Sr3Ca5Ru2N8 (space group P1) by SevenNet-0 (machine-learned potential) (remark: doubtful: the cell and its end members may not have kept one structure) => ΔE_mix vs. P-1 Ca4RuN4 and P-1 Sr4RuN4 2.411 meV/atom
Sr5Ca3Ru2N8 (space group P1) by DFT-PBEsol (remark: doubtful: the cell and its end members may not have kept one structure) => ΔE_mix vs. P-1 Ca4RuN4 and P-1 Sr4RuN4 3.382 meV/atom